{"compound": "CaZn2Bi2", "space_group": "P-3m1, No. 164", "method": "SevenNet-l3i5 (machine-learned potential)", "minimum optical phonon frequency ω_min at the Γ point (imaginary modes negative) [cm⁻¹]": 30.39}
{"compound": "FrPbCO3F", "space_group": "P-6m2, No. 187", "method": "DFT-PBEsol", "minimum optical phonon frequency ω_min at the Γ point (imaginary modes negative) [cm⁻¹]": -102.6}
{"compound": "Y2HfRh2", "space_group": "P4/mbm", "method": "DFT-PBEsol", "minimum optical phonon frequency ω_min at the Γ point (imaginary modes negative) [cm⁻¹]": 54.11}
{"compound": "Cs2MnBr6", "space_group": "Fm-3m, No. 225", "method": "DFT-PBEsol", "minimum optical phonon frequency ω_min at the Γ point (imaginary modes negative) [cm⁻¹]": 43.38}
{"compound": "GdLa2O3", "space_group": "P-3m1", "method": "DFT-PBEsol", "minimum optical phonon frequency ω_min at the Γ point (imaginary modes negative) [cm⁻¹]": 96.09}
{"compound": "Ba2PtGa", "space_group": "R3m, No. 160", "method": "DFT-PBEsol", "minimum optical phonon frequency ω_min at the Γ point (imaginary modes negative) [cm⁻¹]": 53.35}
{"compound": "Ta2Ru5As", "space_group": "Pbam, No. 55", "method": "PET-MAD-S 1.6 (machine-learned potential)", "minimum optical phonon frequency ω_min at the Γ point (imaginary modes negative) [cm⁻¹]": 73.02}
{"compound": "CaZrP", "space_group": "P4/nmm, No. 129", "method": "PET-OMAD-S (machine-learned potential)", "minimum optical phonon frequency ω_min at the Γ point (imaginary modes negative) [cm⁻¹]": 138.5}
{"compound": "Hf2TiVN4", "space_group": "R-3m", "method": "DFT-PBEsol", "minimum optical phonon frequency ω_min at the Γ point (imaginary modes negative) [cm⁻¹]": 92.80}
{"compound": "Ti2NbZn3", "space_group": "P4/mmm, No. 123", "method": "PET-MAD-S 1.6 (machine-learned potential)", "minimum optical phonon frequency ω_min at the Γ point (imaginary modes negative) [cm⁻¹]": 99.11}
{"compound": "CdSnZnO3", "space_group": "P21/m", "method": "DFT-PBEsol", "minimum optical phonon frequency ω_min at the Γ point (imaginary modes negative) [cm⁻¹]": 53.00}
{"compound": "SrRhGa3", "space_group": "I4mm, No. 107", "method": "DFT-PBEsol", "minimum optical phonon frequency ω_min at the Γ point (imaginary modes negative) [cm⁻¹]": 82.37}
{"compound": "ZrNb3N4", "space_group": "P-6m2", "method": "DFT-PBEsol", "minimum optical phonon frequency ω_min at the Γ point (imaginary modes negative) [cm⁻¹]": 120.3}
{"compound": "ordered PtGe0.5Sn0.5", "space_group": "Pmmn, No. 59", "method": "SevenNet-l3i5 (machine-learned potential)", "minimum optical phonon frequency ω_min at the Γ point (imaginary modes negative) [cm⁻¹]": 40.34}
{"compound": "Hg3S2Se", "space_group": "Cc, No. 9", "method": "SevenNet-l3i5 (machine-learned potential)", "minimum optical phonon frequency ω_min at the Γ point (imaginary modes negative) [cm⁻¹]": 21.56}
{"compound": "Nb5Mo3", "space_group": "P4/mmm, No. 123", "method": "DFT-PBEsol", "minimum optical phonon frequency ω_min at the Γ point (imaginary modes negative) [cm⁻¹]": 59.21}